second variant of the (112̄3) grain boundary in ruthenium with oxygen occupying interstice 2 | LDA (SIESTA, on a learned potential's structure, single-ζ) | RA product: 0.7876 fΩ m²
Si diffusion hop via the Si³⁺-O-Si⁴⁺ bridge in Si(110)/SiO₂ interface model A (across 1, ∠Si-O-Si = 125°) at a strain of -0.1% | HSE | formation energy with respect to the atom in crystalline silicon: 3.39 eV | ΔE of the hop: 0.08 eV | migration barrier Em: 0.112 eV
arsenic impurity occupying silicon site 1 in plane 4, surrounded by 4 Si, at an amorphous Ti₀.₅₀Si₀.₅₀ contact on silicon (wide sample 8) | a tunnelling model on r²SCAN (VASP, relaxed) | log₁₀ of the contact resistance-area product in Ω·cm²: -9.31
substitutional B on Si site 2 (1 Ti and 3 Si neighbors) in layer 2 of the a-Ti₀.₅₀Si₀.₅₀/Si interface (sample 16) | r²SCAN (our DFT code, on VASP's structure) | segregation energy relative to the bulk: -0.407 eV | change in electron barrier height (ΔΦB,n): 0.0953 eV